| crystal | case | method | remark | lg θeq for molecular adsorption at 250 °C, with no reactions considered |
|---|---|---|---|---|
| clean (100)-oriented TiN surface | (1,3-cyclohexadiene)(p-cymene)ruthenium adsorbed on a full inhibitor layer of butanethiol (bound by BuSH → C4H9S* + ½ H2; 5.6 per nm²), 10 Pa gas pressure, 1.78 nm² cell | transition-state theory on optB88-vdW//r2SCAN+rVV10 | not checked against measurements; its electronic state is in doubt; the reference layer relaxed to a lower form; with estimated vibrations | -8.6 |